Computed values

At the DFT (r2SCAN) level, the (130) surface of Ti4ZnN2 [Cmcm, #63] shows a work function of 3.80 eV.
At the perturbation theory (r2SCAN) level, BaTeS3 [Pnma, #62] shows an electronic permittivity, as AMSET was given it of 5.6.
At the an optimally tuned hybrid (PBE-based, with a spin-orbit correction) level, ordered Mg0.5Hg0.5Te [R3m, #160] shows a theoretical excess of the least direct gap over the band gap, by the optimally tuned hybrid of 0.00 eV.
According to Boltzmann equation in r2SCAN+rVV10, with Se's mass set to 127, AgCu2TaSe4 [P-42m, #111] (temperature: 300, mass of: Se, mass: 127.0) has a share of the lattice thermal conductivity that is tunnelling between modes at 300 K by the Boltzmann equation in r2SCAN, with one element's mass changed of 2.00 %, a share of the heat-carrying phonons' scattering that is by four-phonon collisions at 300 K by the Boltzmann equation in r2SCAN, with one element's mass changed of 17.0 %, a free path beyond which half of the heat is carried at 300 K by the Boltzmann equation in r2SCAN, with one element's mass changed of 73.3 nm, a lattice thermal conductivity along a at 300 K by the Boltzmann equation in r2SCAN, with one element's mass changed of 3.61 W/(m K), a lattice thermal conductivity along b at 300 K by the Boltzmann equation in r2SCAN, with one element's mass changed of 3.61 W/(m K) and a lattice thermal conductivity along c at 300 K by the Boltzmann equation in r2SCAN, with one element's mass changed of 2.29 W/(m K).
According to AMSET without the carriers' screening of phonons (r2SCAN's bands fitted to HSE06's, with spin-orbit coupling), CdAlBiTe [R3m, #160] has a mobility of holes at 600 K by AMSET of 303 cm²/(V s), a peak power factor with holes at 600 K by AMSET of 12.5 μW/(cm K²), a Seebeck coefficient with 10¹⁹ holes per cm³ at 600 K by AMSET of 203 μV/K, a peak figure of merit with holes at 600 K for an assumed lattice of 0.47, a mobility of holes at 600 K by AMSET along the second-best axis of 434 cm²/(V s) and a rate at which polar phonons scatter holes in the pure crystal at 600 K of 30.1 per ps.
According to a photodiode's simulation (drift-diffusion, with HSE06's gap and AMSET on r2SCAN's bands), hexagonal YInO3 [P6_3cm, #185] has a quantum efficiency at 193 nm of 100 %.
According to hybrid DFT (HSE06), Mn2GeO6 [P-31m, #162] (remark: without scattering by spins) has a lattice thermal conductivity along a at 300 K by the Boltzmann equation in HSE06 of 27.36 W/(m K), a lattice thermal conductivity along b at 300 K by the Boltzmann equation in HSE06 of 27.36 W/(m K), a lattice thermal conductivity along c at 300 K by the Boltzmann equation in HSE06 of 29.15 W/(m K), a mean lattice thermal conductivity with one isotope of each element at 300 K by the Boltzmann equation in HSE06 of 28.54 W/(m K) and a lattice thermal conductivity in its best direction at 300 K by the Boltzmann equation in HSE06 of 29.15 W/(m K).
According to DFT (r2SCAN), the (221) surface of Ca5Ga6O14 [Cmc2_1, #36] has a surface energy of 1.22 J/m2.
According to r2SCAN+rVV10, ZrNi2Zn3 [P6/mmm] has an energy of formation of -0.36 eV/atom.
According to DFT (r2SCAN), the (113) surface of La3ZrPd12 [P4/mmm, #123] has a surface energy of 1.41 J/m2.
According to DFT (r2SCAN), Ti2Ni [Fd-3m, #227] has a density of 5.78 g/cm³, an energy above competing phases of -10 meV/atom, a cohesive energy of 4.95 eV/atom and a states at Fermi level of 1.07 per eV per atom.
According to DFT (r2SCAN), RbTlO2 [R-3m, #166] has an energy of formation of -1.12 eV/atom.
According to Boltzmann equation in r2SCAN+rVV10, MgCd2ZnTe4 [I-4, #82] has a share of the lattice thermal conductivity that is tunnelling between modes at 300 K by the Boltzmann equation in r2SCAN of 1.58 %, a ratio of the best direction's lattice thermal conductivity to the worst's at 300 K by the Boltzmann equation in r2SCAN of 1.11, a lattice thermal conductivity in its worst direction at 300 K by the Boltzmann equation in r2SCAN of 4.36 W/(m K), a mean width of the phonons, as a share of their frequency, at 300 K by the Boltzmann equation in r2SCAN of 1.50 % and a mean lattice thermal conductivity in r2SCAN with dispersion forces at 300 K of 4.67 W/(m K).
According to AMSET without the carriers' screening of phonons (r2SCAN's bands fitted to HSE06's, with spin-orbit coupling), Rb2Zn5As4 [Cmcm, #63] has a share of polar phonons in the pure crystal's scattering of electrons at 600 K of 97 %, a ratio of the best axis's peak power factor with electrons at 600 K by AMSET to the worst axis's at that doping of 1.3, a peak power factor with electrons at 600 K by AMSET along the best axis of 11.0 μW/(cm K²), a conductivity with 10¹⁹ electrons per cm³ at 600 K by AMSET of 154 S/cm and a mobility with 10¹⁹ electrons per cm³ at 600 K by AMSET of 96 cm²/(V s).
At the DFT (r2SCAN) level, CuGa3P2Se2 [P-4m2, #115] shows an energy of formation of -0.54 eV/atom.
At the DFT (r2SCAN) level, the (001) surface of Ag5Au4Zn2 [P2/m] shows a surface energy of 0.94 J/m2.